First-principles data

RPBE predicts that the (100) surface of SnBi [No. 119] has an adsorption energy of CO by RPBE of -0.02 eV, an adsorption energy of COOH by RPBE of 0.31 eV and an adsorption energy of CO less that of COOH by RPBE of -0.33 eV.
RPBE predicts that the (111) surface of IrIn$_{3}$ [No. 136] has an adsorption energy of CO by RPBE of -1.68 eV, an adsorption energy of COOH by RPBE of -0.82 eV and an adsorption energy of CO less that of COOH by RPBE of -0.86 eV.